At the rMS-RPBEl level, cubic ordered Cd0.25Hg0.75O in Pm-3m, cubic (remark: doubtful: the cell and its end members may not have kept one structure) shows an energy of mixing ΔE_mix (reference states: CdO and HgO, both in space group Fm-3m) of 2.047 meV/atom. According to r2SCAN+SOC, cubic ordered Cd0.75Hg0.25O in Pm-3m, cubic (remark: doubtful: it includes the strain energy of another functional's geometry) has an energy of mixing ΔE_mix (reference states: CdO and HgO, both in space group Fm-3m) of 6.585 meV/atom.